Task: estimate the DFT (PBEsol) result for vanadium-site lead (Pb_{V}) in scheelite-type lutetium vanadate (I41/a) (site fraction 1/4).
Answer: net spin magnetic moment per cell 1 Bohr magnetons and maximum atom-resolved spin moment 0.127 Bohr magnetons